crystal, symmetry, case, theory, remark, result, expt.
CoLaAs₂, No. 139, -, DFT-HSE06, "doubtful: the run may have ended in a false, metastable or unconverged electronic or spin state", average DOS within approximately ±0.4 eV of the Fermi level 0.333 states/eV per atom; spin polarisation near the Fermi level -7.70 %; max. atomic spin moment ms 1.835 Bohr magnetons, -
GaCoSc₂, No. 225, "point defect Sc_Ga⁰, 32-atom cell, from the pure elements", DFT-r2SCAN, not the ground state, formation enthalpy 3.0 eV, -
FeNb₆As₂, No. 157, "point defect Vac_Nb⁰ (12-fold site), 27-atom cell", AM05, -, average DOS within approximately ±0.4 eV of the Fermi level 0.705 states/eV per atom, -
NiInF₆, No. 148, "(10-10) facet, 4.4 Å film", DFT-r2SCAN, -, ionisation energy 9.8 eV, -
In6Al7, R-3m, "neutral Al vacancy (12-fold site), 26-atom cell, Al-rich", DFT-r2SCAN, doubtful, formation enthalpy 0.1 eV, -
rock-salt lanthanum monotelluride, No. 225, -, rev-vdW-DF2, -, incompressibility 59 GPa, bulk modulus = 60.6 GPa
WTa₃O₆, No. 146, "tantalum-site vanadium (site 3 of 3), 1 in 12", DFT-HSE06, "doubtful: the cells may differ in a second way, such as a distortion that only some of them made, so their differences needn't come from the stated change", average DOS within approximately ±0.4 eV of the Fermi level 0.066 states/eV per atom, -
Al₈CoRu₇, No. 65, "point defect Fe_Ru (site 1 of 4), 1 in 14", DFT-r2SCAN, doubtful, average DOS within approximately ±0.4 eV of the Fermi level 0.597 states/eV per atom; spin polarisation near the Fermi level 0.54 %; net spin magnetization integrated over the cell 2.75 Bohr magnetons; max. atomic spin moment ms 2.970 Bohr magnetons, -
Ti₃Cs₄S₁₄, No. 15, "point defect Sc_Ti (8-fold site), 1 in 6", DFT-HSE06, -, calculated largest eigenvalue gap in the neighborhood of the Fermi level 2.165 eV; calculated gap between the highest occupied and lowest unoccupied levels 0.000 eV, -
L12 Ni₃Mn, -, "point defect Pd_Mn, 1 in 8", AM05, -, average DOS within approximately ±0.4 eV of the Fermi level 1.307 states/eV per atom; spin polarisation near the Fermi level 4.34 %; net spin magnetization integrated over the cell 33.05 Bohr magnetons; max. atomic spin moment ms 3.064 Bohr magnetons, -
Bi5SbS4Te5, Cm, "sheet, 1 layer", DFT (LDA), -, direction-averaged hole mass mh (harmonic mean) 1.124 m_e, -
Pb3Mn3P2TeO14, P321, "Si substituting for P, 1 in 4", DFT-PBEsol, not the ground state, net spin magnetization integrated over the cell 29 Bohr magnetons; max. atomic spin moment ms 4.078 Bohr magnetons, -
Ir₇Zr, No. 225, "point defect Vac_Ir⁰ (next to 10 Ir and 2 Zr), 32-atom cell, Ir-rich", DFT-r2SCAN, doubtful, formation enthalpy 2.1 eV, -
Ti6CO2, Pnnm, "(001) surface, 13.3 Å film", r²SCAN+D3(BJ)-ATM, -, average DOS within approximately ±0.2 eV of the Fermi level 0.672 states/eV per atom, -
Co₇V, No. 225, "point defect Ta_V, 1 in 4", DFT-r2SCAN, doubtful, average DOS within approximately ±0.4 eV of the Fermi level 0.804 states/eV per atom; spin polarisation near the Fermi level -67.65 %; net spin magnetization integrated over the cell 38.53 Bohr magnetons; max. atomic spin moment ms 2.062 Bohr magnetons, -
La2GaAl2Ge, P-6m2, "(11-20) surface, 4.3 Å film", DFT-PBEsol, -, average DOS within approximately ±0.2 eV of the Fermi level 1.010 states/eV per atom, -
Cu₁₃Ni₂, No. 2, "(001) facet, 13.9 Å film", DFT-HSE06, doubtful: it includes the strain energy of another functional's geometry, surface energy 1.9 J m-2, -
Ru₂GdB₂, No. 70, "(001) facet, 9.7 Å film", DFT-HSE06, -, magnetization M 1.4 μ_B/atom, -
Ba3Ga3Si2NbO14, P321, "Al substituting for Si, 1 in 4", PET-OMat-S+D3(BJ) (machine-learned potential), -, energy of substitution 1.9 eV, -
CuBaTeO₆, No. 149, -, DFT-PBEsol, -, lowest zone-center optical phonon frequency (negative if imaginary) 88.97 cm-1, -
RuWHfC, No. 187, "point defect Vac_W⁰, 32-atom cell", vdW-DF-C09, -, average DOS within approximately ±0.4 eV of the Fermi level 0.591 states/eV per atom, -
MoSTe, No. 59, "2D sheet, 2 layers", HSE06+D3, -, CBM depth below vacuum 3.9 eV, -
NbZrHf₂S₈, No. 6, -, rVV10, -, incompressibility 41 GPa, -
Zn₄Mg₄TeSSe₆, No. 8, -, DFT-PBEsol, -, atomic volume 24 A^3/atom, -